{"compound": "Mn2Sn3O8", "space_group": "C2/m", "system": "(110) surface, 10.5 Å film", "method": "WC", "IP [eV]": 5.46}
{"compound": "Cd3O2S", "space_group": "Cc", "system": "(010) surface, 5.7 Å film", "method": "HSEsol", "IP [eV]": 6.76}
{"compound": "ThS₂(110) surface", "space_group": "Fm3̄m", "system": "11.7 Å thick layer", "method": "EV93", "IP [eV]": 4.45}
{"compound": "NaBaHgBi", "space_group": "F-43m", "system": "(110) surface, 5.7 Å film", "method": "GGA-PBEsol", "IP [eV]": 3.14}
{"compound": "Mo₃S₅Te", "system": "neutral S monovacancy (site 4 of 5) in a sheet, calculated in a cell of 27 atoms", "method": "HSE06", "remark": "doubtful", "IP [eV]": 5.63}
{"compound": "AsP", "space_group": "P3m1", "system": "sheet, 4 layers", "method": "HISS", "remark": "doubtful: this k-mesh is coarse for a metal", "IP [eV]": 6.08}
{"compound": "Sb₂SeTe₂", "space_group": "P2₁/m", "system": "2D sheet, 1-layer", "method": "HSE12s", "IP [eV]": 5.48}
{"compound": "MgBeSn₂As₄(100) surface", "space_group": "I4̄", "system": "11.6 Å thick layer", "method": "r²SCAN", "IP [eV]": 4.79}
{"compound": "RbNaCdO₂(001) surface", "space_group": "C2/c", "system": "4.8 Å thick layer", "method": "HSE06", "IP [eV]": 3.42}
{"compound": "LiNbO3-type LiUO₃(112̄0) surface", "system": "10.8 Å thick layer", "method": "r²SCAN", "IP [eV]": 4.30}
{"compound": "In2Al2P3As", "space_group": "P3m1", "system": "(11-20) surface, 4.0 Å film", "method": "GGA-PBEsol", "IP [eV]": 5.75}
{"compound": "CuPdBiSe3", "space_group": "P212121", "system": "(001) surface, 20.0 Å film", "method": "HSE06", "IP [eV]": 5.55}
{"compound": "Ga₂NAs(112̄0) surface", "space_group": "R3m", "system": "3.6 Å thick layer", "method": "r²SCAN", "IP [eV]": 5.69}
{"compound": "WMoAl2N4", "space_group": "P3m1", "system": "(11-20) surface, 4.5 Å film", "method": "HSE06", "IP [eV]": 3.70}
{"compound": "InRhF6", "space_group": "C2/m", "system": "sheet, 3 layers", "method": "optB88-vdW", "IP [eV]": 7.57}
{"compound": "LiCl(100) surface", "space_group": "P4₂/mnm", "system": "13.1 Å thick layer", "method": "GGA-PBEsol", "IP [eV]": 7.58}